Task: estimate the r2SCAN result for a Zn atom (bonded to 5 O; 3.94 Å from the defect) at an O vacancy holding one H (charge -1; as H on metal; the missing O was bonded to 3 In and 1 Ga; nearest metals In at 2.1 Å, In at 2.3 Å, Ga at 2.4 Å, In at 2.6 Å and Ga at 3.7 Å) in amorphous InGaZnO4 (remark: such values missed their lab check; a learned potential made the glass; metals trap two of the electrons, and in HSE06 such forms are almost never as stable as charge +1).
Answer: C_Q(⁶⁷Zn) 20.7 MHz and η (EFG) 0.79